Simulation summary

With r2SCAN+rVV10, we obtain for an osmium adatom on iridium (111) (remark: this method missed its lab check on metal adatoms; functionals disagree on its spin) an E$_{b}$ of the adatom relative to the free atom (negative = bound) of -5.766 eV.

With r2SCAN meta-GGA, we obtain for a missing oxygen atom near the interface of o-HfO$_{2}$(100) on a-Al$_{2}$O$_{3}$ (2.1 Å into the orthorhombic HfO2 from interface 2, at a site bonded to 3 Hf, Fermi level at the VBM of orthorhombic HfO2, against O2 molecules) (remark: one site in one model; not checked against measurements) a defect formation energy E$_{f}$ for q = +2 of 0.56 eV, a defect formation energy E$_{f}$ for q = +1 of 3.37 eV, a defect formation energy E$_{f}$ for q = 0 of 6.58 eV, a defect formation energy E$_{f}$ for q = -1 of 11.10 eV and a defect formation energy E$_{f}$ for q = -2 of 15.43 eV.

With harmonic transition-state theory on RPBE//rev-vdW-DF2, we obtain for *MoOCl$_{4}$ → *MoOCl$_{3}$ + *Cl on CH$_{3}$*-precovered Mo(321), 7.2 CH$_{3}$* nm⁻² (slab cell with a surface area of 1.11 nm²) (remark: the layer rearranges into a higher form than its reference, and a lower one may exist; the saddle has no imaginary mode on a rigid slab; the search may have missed a lower arrangement of the layer; may be too fast, as any rise to the separated fragments isn't counted; the reactant is unbound in this method, so this means little) a 200 °C forward rate constant, log10(k/s⁻¹) of 9.6, a 300 °C forward rate constant, log10(k/s⁻¹) of 10.2 and a 400 °C forward rate constant, log10(k/s⁻¹) of 10.6.

With ωB97M-V/SMD//B3LYP-D4, we obtain for the aqueous oxidation of the Ga-N bond of GaCl2(H2O)-NH2 (a cluster model of GaN) by Br2 (3 further explicit waters, etchant at 1 mol/L, multistep oxidation) (remark: this method missed its lab check; no saddle was found, so a constrained structure stands in for it; includes the metal's uptake of water; the metal may hold too few waters) a G$_{rel}$ of the 1st TS (forming N–Br bond, 25 °C, zero at separated reactants) of 87.2 kJ/mol.